DFT results

The etch step (*O)2Si(OH)2 + H2O(g) + H2O(g) → (*O)Si(OH)3 + *OH + H2O(g) (H2O breaking the Si-O back bond, with a second H2O as the proton's relay; once the site has reacted with 1 H2O) on non-crystalline SiO2 with free OH at an areal density of 1.4 nm⁻² (at the Si that starts bonded to O at 1.61, O at 1.63, O at 1.63 and O at 1.64 Å, whose 1.61 Å bond breaks, 1.45 nm² cell) was studied in r2SCAN+rVV10 (remark: this method missed its lab check on barriers; a higher saddle may lie on the way; one patch of a glass that a learned potential made; one site of one small amorphous model; the barrier may be largely the molecule's release from another site; the saddle may be that of another motion; the surface is metastable, as it has a lower form), where its intrinsic activation barrier (referenced to the adsorbed reactants) equals 2.47 eV, its transition-state energy minus the sum of the isolated reactant energies equals 0.15 eV and its E_a,rev (from adsorbed products) equals 1.09 eV.